Simulation summary

Crystal & Space group & System & Functional & Remark & Result \\
\hline
PdAuSn & I4mm & - & MACE-MPA-0 (machine-learned potential) & - & formation energy -0.31 eV/atom \\
Cd$_{6}$SSe$_{2}$Te$_{3}$ & Pmm2 & neutral copper at an interstitial site ($\mathrm{Cu_{i}}$), relative to the pure elements, supercell of 24 atoms & mBEEF & doubtful: it includes the strain energy of another functional's geometry & defect formation energy 1.94 eV \\